Computed values

crystal & symmetry & functional & volume [A^3/atom] \\
\hline
SnVS4 & P2/m & r²SCAN+D3(BJ) & 20 \\